Simulation summary

According to PBEsol, GdCuSi (gadolinium copper silicide) (space group P6₃/mmc, No. 194) has a density of electronic states g(E) within roughly 0.4 eV on either side of the Fermi level of 0.460 states/eV per atom, a spin polarization ratio near the Fermi energy of 14.15 % and a largest single-site spin moment (m_max) of 6.816 Bohr magnetons.